| compound | space group | system | method | result |
|---|---|---|---|---|
| cubic gallium orthoniobate (GaNbO₄) | F-43m | +0.75% strain applied along the [110] axis | PET-OMat-S (machine-learned potential) | energy relative to the unstrained cell 0.237 meV/atom; uniaxial stress, positive in tension 0.386 GPa |
| BaPt2Zn2 | I4/mmm | - | r2SCAN | lattice constant a 4.367 Å; lattice constant c 10.96 Å; density 10.46 g/cm³; mean distance to the nearest neighbour 2.742 Å |
| BaZnO2 | P3121 | - | HSE06 | theoretical smallest direct gap 3.978 eV |
| tetragonal Hf₅Au | P4/mmm | - | r2SCAN | volume 21.4 Å³ per atom |